Computed values

formula	symmetry	case	functional	remark	result
Si (silicon)	-	Co at an interstitial site	r2SCAN with HSE06 band edges	-	zero phonon line (hole capture at charge 0) 0.80 eV; relaxation energy (hole capture at charge 0) 0.06 eV; emission peak if radiative (hole capture at charge 0) 0.74 eV; emission width at 300 K (hole capture at charge 0) 0.13 eV
MgSe2O5 (magnesium diselenite)	Pbcn	substitutional Cu impurity at the Mg site	r2SCAN with HSE06 band edges	further charges may be stable	emission width at 300 K (hole capture at charge -1) 0.54 eV
MgCdSi2As4	I-4	(101) surface, ending in half a plane of As over Cd, from the bulk band edges	hybrid DFT (HSE06)	-	electron affinity 3.2 eV
(101)-oriented TiAu4 surface	I4/m	half a plane of Ti termination above Au	DFT (r2SCAN)	-	work function 3.9 eV